First-principles data

Ba4ZnCd3Sn4 (Imm2) | SOGGA (remark: doubtful: it includes the strain energy of another functional's geometry) | energy of mixing from BaZnSn and BaCdSn in the P63/mmc structure 5.754 meV/atom
orthorhombic ordered BaZn0.75Cd0.25Sn (#44) | HSE06 hybrid DFT (remark: doubtful: the cell and its end members may not have kept one structure) | energy of mixing from BaZnSn and BaCdSn in the P63/mmc structure 4.878 meV/atom
monoclinic ordered BaZn0.5Cd0.5Sn (#12) | HISS (remark: doubtful: the cell and its end members may not have kept one structure) | energy of mixing from BaZnSn and BaCdSn in the P63/mmc structure 4.433 meV/atom